First-principles data

* Y16Hf15SbO56 (#166): r²SCAN formation energy -3.75 eV per atom
* wulfenite (PbMoO4) (I41/a): r²SCAN net magnetic moment 0.00 μB per atom
* Pr2Ni12Ge7 (#174): r²SCAN (remark: 4f moments left out) net magnetic moment 0.00 μB per atom
* MgGaF5 (#20): HSE06 computed least direct gap 8.44 eV
* TlPaO3 (#221): r²SCAN electrons' distance to the next band at their edge 0.42 eV, holes' least distance to the next band, among the states near their edge 0.53 eV, hole mass in the lightest direction 0.70 mₑ, hole mass in the heaviest direction 0.70 mₑ, distance from the holes' edge to the other spin's 0.00 eV, holes' distance to the next band at their edge 0.64 eV
* Pu2BeSi3 (Fmmm): r²SCAN bulk modulus 94 GPa
* BiMg2O4 (#17): r²SCAN net magnetic moment 0.00 μB per atom
* BeCdSi2P4 (#5), ISPIN = 1: HSE06 computed least direct gap 2.04 eV, density 3.34 g/cm³